DFT (r2SCAN) predicts that hexagonal Hf1 O1 (P-62m, hexagonal) has a calculated band-gap energy of 0.00 eV.

hybrid DFT (HSE06) gives trigonal Gd1 O6 Sb1 Si1 (P312, trigonal) a calculated band-gap energy of 5.81 eV.

DFT (r2SCAN) predicts that cubic B1 Rh6 Zr2 (Fm-3m, cubic) has a calculated band-gap energy of 0.00 eV.

hybrid DFT (HSE06) gives trigonal B22 P3 S4 (P-3m1, trigonal) a calculated band-gap energy of 2.02 eV.

G0W0 with spin-orbit coupling predicts that orthorhombic In1 Mg2 Sb1 Te2 (Pmn2_1, orthorhombic) has a calculated band-gap energy of 1.84 eV.

SCAN gives VO2(R) a calculated band-gap energy of 0.37 eV. As measured, VO2 (P21/c) has a band gap of 0.6 eV (298 K).

hybrid DFT (HSE06) predicts that monoclinic Bi1 Fe1 O6 Sr1 Ti1 (Pc, monoclinic) has a calculated band-gap energy of 3.54 eV.

DFT (r2SCAN) gives CsTi2SbO6 (P-1) a calculated band-gap energy of 3.67 eV.

r2SCAN+rVV10 predicts that CsAuP (Cmce) has a calculated band-gap energy of 1.02 eV.

hybrid DFT (HSE06) gives pyrite-type GeN2 a calculated band-gap energy of 3.86 eV.

DFT (r2SCAN) predicts that trigonal In1 O4 W1 (P-3m1, trigonal) has a calculated band-gap energy of 4.10 eV.

vdW-DF3-opt2 gives Ti2Nb2C3Br2 (P-3m1) a calculated band-gap energy of 0.00 eV.

DFT (r2SCAN) predicts that orthorhombic N3 Nd1 W1 (Pna2_1, orthorhombic) (remark: 4f levels left out) has a calculated band-gap energy of 1.24 eV.

DFT (r2SCAN) predicts that W5Ir2B14 (Cmcm) has a calculated band-gap energy of 0.00 eV.

r2SCAN+U gives orthorhombic Cr1 Mn3 O4 (Cmmm, orthorhombic) a calculated band-gap energy of 1.45 eV.

hybrid DFT (HSE06) predicts that monoclinic Ba4 Bi2 O12 Sc1 Ta1 (P2/m, monoclinic) has a calculated band-gap energy of 1.12 eV.